First-principles data

| compound | symmetry | case | functional | remark | result |
|---|---|---|---|---|---|
| tetragonal KBiF4 | I4_1/amd, no. 141 | - | PBEsol | - | elastic modulus C13 47.32 GPa; elastic modulus C33 120.1 GPa; elastic modulus C44 25.45 GPa; ν (Hill average) 0.326; longitudinal wave velocity of the polycrystalline aggregate 4.188 km/s; isotropic aggregate V_S 2.131 km/s |
| tetragonal LaPd2Au4 | I4/mmm, no. 139 | - | LDA | - | calculated VBM–CBM gap 0.00 eV |
| tetragonal MgZnTe2 | I-42d, no. 122 | (110) biaxial strain, ε = -0.5% | r2SCAN | without LO-TO splitting | highest phonon wavenumber at q = 0 (without LO–TO splitting) 261 cm-1 |
| trigonal Ga5AlP3Sb3 | P3m1, no. 156 | using the Ga5AlP3As3 cell parameters | r2SCAN | - | average nearest-neighbour interatomic distance 2.371 angstrom; mean distance between the antimony site and the 4 closest atoms 2.487 angstrom |
| rhombohedral LaInSe2 | R3m, no. 160 | - | HSE06 | - | formation energy from the elements -1.49 eV atom⁻¹ |
| Hf2C | P-3m1 | on the lattice of Ta2C | r2SCAN | - | average nearest-neighbour interatomic distance 2.188 angstrom; mean distance between the hafnium site and the 3 closest atoms 2.188 angstrom |
| WMo3S6Te2 | P3m1 | - | MS0 | doubtful: it includes the strain energy of another functional's geometry | formation energy from the elements -0.61 eV atom⁻¹ |
| monoclinic In3GaN2Sb2 | C2/m, no. 12 | - | r2SCAN | - | V/N 20.2 Å³ per atom |
| monoclinic HfTiGe2O8 | Cm, no. 8 | - | HSE06 | - | lowest optical-branch frequency at the BZ center (negative for an imaginary mode) 102.0 cm-1 |
| Zr2TiRh | P4/mmm | - | SOGGA | - | V/N 18.1 Å³ per atom |
| HfZrSe10 | Amm2 | - | PET-OMAD-S+D3(BJ) (machine-learned potential) | - | formation energy from the elements -0.68 eV atom⁻¹ |
| K2ThCu2S4 | C2/m | - | PET-OMat-S+D3(BJ) (machine-learned potential) | without LO-TO splitting | highest phonon wavenumber at q = 0 (without LO–TO splitting) 310 cm-1 |